Formula & Space group & observed & Functional & Result \\
\hline
I1 Pd5 Zn1 & P4/mmm & - & PBEsol & density 10.27 g/cm³; energy above competing phases 96 meV/atom; states at Fermi level 0.70 per eV per atom \\
Be3 Co1 Mn2 & P6$_{3}$/mmc & - & r2SCAN & density 5.50 g/cm³; energy above competing phases 50 meV/atom; cohesive energy 3.98 eV/atom; states at Fermi level 0.28 per eV per atom \\
silver sulfide & P2$_{1}$2$_{1}$2$_{1}$ & Ag2S (P21/c): cohesive energy 3.03 eV per atom (heats of formation); Ag2S (α, monoclinic, P21/c): density 7.3 g/cm³ & r2SCAN & density 6.89 g/cm³; energy above competing phases 13 meV/atom; cohesive energy 3.01 eV/atom \\
B17 Si3 Ti10 & Cmcm & - & r2SCAN & density 4.44 g/cm³; energy above competing phases 38 meV/atom; cohesive energy 6.53 eV/atom; states at Fermi level 0.16 per eV per atom \\
C5 Hf3 Ta2 & R$\bar{3}$m & - & r2SCAN & density 13.39 g/cm³; energy above competing phases 2 meV/atom; cohesive energy 8.29 eV/atom; states at Fermi level 0.23 per eV per atom \\
cuprous oxide & C2/m & Cu2O (cuprite, Pn-3m): density 6.1 g/cm³ (specific gravity) & r2SCAN+U+rVV10 & density 6.21 g/cm³; energy above competing phases 10 meV/atom \\
Au8 Co7 Mn1 O16 & C2/m & - & r2SCAN+U & density 10.70 g/cm³; energy above competing phases 18 meV/atom; states at Fermi level 0.02 per eV per atom \\
RuB2-type osmium diboride & - & density 12.828 g/cm³ (X-ray) & r2SCAN+rVV10 & density 12.88 g/cm³; energy above competing phases -2 meV/atom; cohesive energy 7.29 eV/atom; states at Fermi level 0.18 per eV per atom \\